First-principles data

Within r2SCAN+rVV10, monoclinic BiSn2Cl7 [C2/c] is found to have a calculated least direct gap of 3.20 eV and a calculated band gap with spin-orbit coupling of 2.36 eV.